Computed values

According to DFT-LDA, monoclinic Mg6SSe2Te3 (Pm) has an electron effective mass m* of 0.19 m0.